- amorphous InGaZnO4 of low density (4.75 g/cm³), O atom (neighbours Ga at 1.77 Å (which has 4 O), Zn at 2.03 Å (4 O), In at 2.14 Å (5 O)), defect-free, quenched sample 3, 1 eV broadening, energy scale calibrated to ZnO's measured peak: r²SCAN with half a core hole (remark: not checked against measurements; a learned potential made the glass) oxygen K-edge photoabsorption cross section at peak 1 of 2 1.24 Mb, O K-edge absorption cross section at the 2nd of 2 peaks 0.54 Mb